DFT results

Formula	Space group	Theory	Mean electron mass [electron masses]
Y3BiS6	P21/m	r²SCAN	1.20
Na3Nd2YS6	C2/m	r²SCAN	0.56
C6H13O3P	P21/m	r2SCAN+rVV10	0.86
Na2O7Ru2	C2/m	r²SCAN	7.90
AgPS5Ti	P-1	r2SCAN+rVV10	2.40
O13P4Y2	C2221	r²SCAN	0.57
HgMnSe2	P3m1	r2SCAN+rVV10	0.66
K2Be(SO4)2·2H2O	P21/c	r²SCAN	0.57
C14H11BrN2O4	P-1	r2SCAN+rVV10	7.80
AgCrO4	C2/m	r2SCAN+rVV10	3.50
F4H7N2Sc	C2	r2SCAN+rVV10	6.70
Rb2Cu2PdBr6	C2/m	r2SCAN+rVV10	2.30
Cr4GaLiS8	F-43m	r²SCAN	0.52
Br5CsIn2Mn	I4/mcm	r2SCAN+U+rVV10	0.90
ordered PbI0.75Br1.25	P3m1	r2SCAN+rVV10	0.56
C22H36N4O12	P-1	r2SCAN+rVV10	7.90
MoNa2Nb2S6	R32	r²SCAN	0.72
Lu3O7Ta	P-1	r²SCAN	2.30
AgBi2LiS4	P2/m	r²SCAN	0.27
C24H24CoN6O4	P-1	r2SCAN+rVV10	20.00
AuBaFS	Cmme	r²SCAN	0.56
Li2MgPuS4	P2/m	r²SCAN	18.00
Cs4HCl2F	P2/m	r2SCAN+rVV10	0.72
Cs2Cu2HfSe4	C222	r2SCAN+rVV10	0.55